Simulation summary

Calculations on Y2Cu2O2SeS [P4mm, tetragonal] with r2SCAN shifted to the HSE06 gap yield a refractive index in the long-wavelength limit of 2.53, a high-frequency dielectric constant ε∞ of 6.42, an index of refraction n for 589 nm light of 2.69, an optical birefringence (λ → ∞) of 0.102, a birefringence (λ = 589 nm) of 0.151 and a direct absorption edge (α = 1 μm⁻¹) of 2.60 eV.

With r2SCAN+rVV10, we obtain for Ca2MgBiSb [Cmc21, orthorhombic] a VB1–VB2 splitting of 0.18 eV.